{"compound": "zinc orthostannate", "space_group": "P4122, No. 91", "system": "Re substitutional on Sn", "method": "r²SCAN", "distance from the Re atom to its nearest neighbour, O (charge 0) [Å]": 2.01, "displacement of the Re atom from the lattice site (charge 0) [Å]": 0.03}